Computed values

Task: estimate the PBE result for a neutral missing Al atom (site 2 of 2) in ScInAl2O6 (R3, #146) (40-atom supercell).
Answer: average outward breathing displacement of the defect's nearest neighbours 0.191 Å and largest displacement of a host atom 0.241 Å

Q: What does PBEsol give for HfMnGe (P-62m, #189)?
A: The DOS near EF (about ±0.2 eV) is 0.865 states/eV per atom, the spin polarization P close to the Fermi level is -16.37 % and the maximum site-projected spin moment is 2.226 μ_B.

Task: estimate the PBE result for a sheet of VOBr.
Answer: cell length a 3.435 Å, b lattice parameter 3.803 Å, average nearest-neighbor distance 2.150 Å, thickness d from the bottommost to the topmost atom 5.429 Å and average nearest-neighbor distance around V (CN = 4) 2.043 Å

Q: What does PBEsol give for the (110) surface of CsCl-type CsH (Pm-3m) (16.3 Å film)?
A: The CBM depth below vacuum is 0.7 eV.

Task: estimate the PET-OMat-S (machine-learned potential) result for InGaAl2Sb4 (Cm, #8).
Answer: E_f -0.1 eV per atom

Task: estimate the PET-OMAD-S (machine-learned potential) result for a neutral missing Ge atom (4-fold site) in LaRhGe3 (Fmm2, #42) (biaxial ε∥ = +1.2%, (110) plane in the ordered lattice's basis, cell size 25 atoms, μi at pure-element values).
Answer: defect formation energy 1.7 eV

Task: estimate the LDA result for the (11-20) Si2CGe surface (R3m, #160) (10.0 Å slab).
Answer: DOS near EF (about ±0.2 eV) 0.316 states/eV per atom

Q: What does PBE give for Hf4As2O4BrCl (P1, #1)?
A: The crystallographic density Dx is 8.758 g/cm3, the average nearest-neighbor distance is 2.257 Å, the cell length a is 5.731 Å, the b lattice parameter is 5.780 Å, the unit-cell edge length c is 5.978 Å and the average nearest-neighbor distance around Cl (CN = 3) is 2.729 Å.

Q: What does PET-OMat-S (machine-learned potential) give for the (100) NiBiP surface (Pca21, #29) (12.0 Å slab)?
A: The surface energy σ is 0.3 J/m^2.

Q: What does optB88-vdW give for Sn2CGe (P-4m2, #115)?
A: The DOS near EF (about ±0.4 eV) is 0.216 states/eV per atom.

Task: estimate the r2SCAN result for the (100) rutile vanadium dioxide surface (9.1 Å slab).
Answer: DOS near EF (about ±0.2 eV) 0.632 states/eV per atom

Task: estimate the RPBE result for Sb2SeSI2 (Pmn21, #31).
Answer: me* 0.39 m0

Q: What does PBEsol give for the (001) surface of TiGeO4 (P21/c) (9.8 Å film)?
A: The CBM depth below vacuum is 4.8 eV.

Task: estimate the PBE result for a neutral missing N atom (next to 4 Hf and 2 Zr) in HfZrN2 (P-1, #2) (32-atom supercell).
Answer: average outward breathing displacement of the defect's nearest neighbours 0.041 Å and largest displacement of a host atom 0.061 Å

Q: What does rSCAN give for substitutional Zr on the Hf site (3-fold site) in HfMoN2 (P-6, #174) (16.7% Zr doping)?
A: The DOS near EF (about ±0.4 eV) is 0.198 states/eV per atom.

Task: estimate the HSE06 result for a (110) film of InAs (about 11 Å thick, with Sb for the outermost As).
Answer: calculated Eg 1.0 eV

Task: estimate the r2SCAN result for a neutral missing In atom in InAlSe3 (R3c, #161) (30-atom supercell).
Answer: calculated maximum gap around the Fermi energy 0.630 eV and calculated E_LUMO − E_HOMO 0.000 eV

Q: What does r2SCAN give for a neutral missing N atom (next to 2 Al and 2 In) in In2AlN3 (Cmc21, #36) (supercell size: 24 atoms, reference: pure elements) (remark: doubtful: it includes the strain energy of another functional's geometry)?
A: The defect formation energy is 3.5 eV.

Task: estimate the PBE+D3(BJ) result for BiTaSe4 (P2/m, #10).
Answer: avg. interlayer spacing 5.829 Å

Task: estimate the PBE result for the (11-20) Co2Pd surface (P-3m1, #164) (6.6 Å slab).
Answer: DOS near EF (about ±0.2 eV) 1.066 states/eV per atom, spin polarization P close to the Fermi level -69.50 % and maximum site-projected spin moment 2.013 μ_B

Task: estimate the PBE result for a neutral native Zn interstitial in MgZn3O4 (P3m1, #156) (supercell size: 32 atoms, reference: pure elements).
Answer: defect formation energy 3.7 eV

Q: What does PET-OMat-S (machine-learned potential) give for TiMo6 (C2/m)?
A: The E_f is -0.1 eV per atom.

Task: estimate the LDA result for a neutral S vacancy (site 3 of 3) in Sn2S3Te (P3m1) (24-atom cell).
Answer: DOS near EF (about ±0.4 eV) 0.279 states/eV per atom

Task: estimate the HSEsol result for a neutral Ti interstitial in Zr3TiO8 (I-42m) (24-atom cell).
Answer: calculated maximum gap around the Fermi energy 2.884 eV and calculated E_LUMO − E_HOMO 0.972 eV